Task: estimate the ωB97M-V//ωB97X-D3(BJ) result for the gas-phase dissociation NbCl5(NH3)⁺ → NbCl4(NH3)⁺ + Cl (remark: not checked against measurements).
Answer: dissociation energy at 0 K 0.61 eV

Task: estimate the ωB97M-V//ωB97X-D3(BJ) result for the gas-phase dissociation Mg(OH)(OEt)⁻ → Mg(OH)⁻ + OEt (remark: not checked against measurements; a structure keeps a stray imaginary mode).
Answer: dissociation energy at 0 K 3.07 eV

Q: What does ωB97M-V//ωB97X-D3(BJ) give for the gas-phase dissociation Co(NH2)(chd)⁺ → Co(NH2)⁺ + chd (chd: 1,3-cyclohexadiene) (remark: not checked against measurements; a ground state's spin is unsure)?
A: The dissociation energy at 0 K is 2.58 eV.

Q: What does ωB97M-V//ωB97X-D3(BJ) give for the gas-phase dissociation Mo(CO)2(CNMe)⁺ → Mo(CO)(CNMe) + CO⁺ (CNMe: methyl isocyanide) (remark: not checked against measurements; unsure, as CCSD(T) disagrees; a ground state's spin is unsure)?
A: The dissociation energy at 0 K is 9.98 eV.

Q: What does ωB97M-V//ωB97X-D3(BJ) give for the gas-phase dissociation SnCl4(PMe3)⁺ (in loosely held pieces) → SnCl3(PMe3)⁺ + Cl (remark: not checked against measurements)?
A: The dissociation energy at 0 K is 1.37 eV.

Task: estimate the ωB97M-V//ωB97X-D3(BJ) result for the breakup of free Zr(OH)$_3$⁺ into the OH⁺ fragment ion and its neutral partner Zr(OH)$_2$ (remark: not checked against measurements; a ground state's spin is unsure).
Answer: dissociation energy at 0 K 12.40 eV

Q: What does ωB97M-V//ωB97X-D3(BJ) give for the gas-phase dissociation IrCp(CO)(NCMe)⁺ → IrCp(NCMe) + CO⁺ (NCMe: acetonitrile) (remark: not checked against measurements)?
A: The dissociation energy at 0 K is 10.91 eV.

Q: What does ωB97M-V//ωB97X-D3(BJ) give for the gas-phase dissociation CoCl2(NH2)⁻ → CoCl(NH2) + Cl⁻ (remark: not checked against measurements)?
A: The dissociation energy at 0 K is 2.16 eV.